At the PBEsol level, a neutral In-on-As antisite in In2Ga2AsSb3 in Amm2 (32-atom cell, from the pure elements) shows a formation energy of 1.22 eV.
At the PET-MAD-S 1.6 (machine-learned potential) level, a neutral Sn vacancy in Ag4SnBi in F-43m (24-atom cell, from the pure elements) shows a formation energy of 0.33 eV.
According to r2SCAN, Au substituting for Cu (next to 8 Al and 4 Pt) in Pt3Cu2Al3 in P4mm (1 in 8) has a density of states within about 0.4 eV of the Fermi level of 0.343 states/eV per atom.
According to AM05, a Cd substitutional on Al ($\mathrm{Cd_{Al}}$) in cubic WAl$_{12}$ in Im$\bar{3}$ (on 1 of 24 sublattice sites) has a density of states within about 0.4 eV of the Fermi level of 0.382 states/eV per atom.